DFT results

With ωB97M-V//r²SCAN+rVV10, we obtain for aniline adsorbed on amorphous SiO2 with 4.1 Si-CH3 groups/nm² (in-plane cell area 1.45 nm²) (remark: not checked against measurements; one patch of a glass that a learned potential made; the slab may have a lower form) an energy change on adsorption of the intact molecule (negative if bound) of -0.92 eV. With r²SCAN+rVV10, we obtain for (cyclopentadienyl)tris(dimethylamido)hafnium adsorbed on a full inhibitor layer of pyridine (bound by pyridine → C5H4N* + ½ H2; 4.7 per nm²), less one molecule per cell, on clean tungsten (110) surface (in-plane cell area 1.48 nm²) (remark: not checked against measurements) an energy change on adsorption of the intact molecule (negative if bound) of -1.14 eV.